Computed values

gas-phase dissociative ionization e⁻ + SiF3(iPr-amd) → SiF2(iPr-amd)⁺ + F + 2 e⁻, iPr-amd: N,N'-diisopropylacetamidinato / ωB97M-V//ωB97X-D3(BJ) (remark: not checked against measurements) / minimum energy thermochemically required for the reaction at 0 K 11.40 eV
bare (-111) surface of monoclinic HfO2, Si atom (bonded to 2 H and N, and to O of the surface) of intact adsorbed trisilylamine, θ = 0.76 nm⁻² / PBEsol ΔSCF on r²SCAN+rVV10 geometries (remark: its lab check passed, but had no case like this; at best metastable, as a reacted form is lower) / Si 2p3/2 core ionization energy (relative to the vacuum level of the surface with no adsorbate, calibrated using one experimental peak) 106.01 eV
Ga dangling bond back-bonded to three N atoms near the Si3N4/GaN(1-100) interface, distance from interface 1 into the GaN: 0.6 Å / hybrid DFT (HSE06) (remark: one site in one model; one charge is only metastable; this method failed its lab check on Si and SiC; includes rebonding) / optical (vertical) defect level for charge -1 → 0, referenced to the valence band edge of GaN 2.32 eV / E_rel (q: -1 → 0, after the vertical transition) 1.27 eV / ΔQ (0/-1) 3.6 amu^½ Å
amorphous In-Ga-Zn oxide (In:Ga:Zn = 2:1:3), O atom (bonded to 1 Ga and 3 Zn; 3.24 Å from the defect) at an O vacancy holding one H (charge -1; as H on metal; the missing O was bonded to 3 In; nearest metals In at 2.1 Å, In at 2.6 Å, In at 2.6 Å, Ga at 2.6 Å and Ga at 3.1 Å) / DFT (r2SCAN) (remark: such values missed their lab check; a learned potential made the glass; the structure isn't a minimum in HSE06; it may ionize in a larger cell; metals trap two of the electrons, and in HSE06 such forms are almost never as stable as charge +1) / ¹⁷O quadrupole coupling C_Q (eQV_zz/h) -1.29 MHz / asymmetry parameter of the nuclear quadrupole interaction 0.86